compound & system & method & remark & result \\
\hline
gaseous V(NEtMe)⁻ & quartet, anion of: (ethylmethylamido)vanadium & ωB97X-D3(BJ) & - & V-N distance 1.932 Å \\
gaseous [V(NMe2)4]2 & - & PBE0-D3(BJ) & a ground state's spin is unsure & V-N distance (centre to ligand) 1.860 Å; intrinsic atomic orbital charge on the central V 1.28 e; Bader charge on the central V 1.95 e; distance between the two central atoms 6.230 Å \\
gaseous V(NMe2)2⁻ & quintet, anion of: bis(dimethylamido)vanadium & ωB97X-D3(BJ) & a ground state's spin is unsure & V-N distance (center to ligand) 1.989 Å; N-V-N angle 138 degrees \\
gaseous V(NtBu)(OH)3 & - & PBE0-D3(BJ) & - & V-N distance (centre to ligand) 1.604 Å; V-O distance (centre to ligand) 1.779 Å; intrinsic atomic orbital charge on the central V 1.42 e; Bader charge on the central V 2.20 e \\
gaseous V(NH2)3⁻ & quartet, anion of: triamidovanadium & ωB97X-D3(BJ) & - & V-N distance (center to ligand) 1.984 Å; N-V-N angle 120 degrees \\
gaseous V(NtBu)(OiPr)3 & - & PBE0-D3(BJ) & - & V-N distance (centre to ligand) 1.615 Å; V-O distance (centre to ligand) 1.766 Å; intrinsic atomic orbital charge on the central V 1.38 e; Bader charge on the central V 2.19 e \\
gaseous V(NEtMe)4⁻ & triplet, anion of: tetrakis(ethylmethylamido)vanadium & ωB97X-D3(BJ) & - & V-N distance (center to ligand) 1.962 Å; smallest N-V-N angle 105 degrees; largest N-V-N angle 119 degrees \\